First-principles data

Task: estimate the r2SCAN+D3(BJ) result for rhombohedral As₂SSe₂ (R3̄m).
Answer: calculated band gap 0.6 eV
In the lab, As2SSe2 (amorphous) shows an optical gap of 1.62 eV (298 K, glass; edge at 15% transmission, 0.178 cm thick (absorption about 8 cm-1), optical transmission).

Task: estimate the HSE06 result for kutnohorite CaMnC₂O₆.
Answer: volume 11 Å³/atom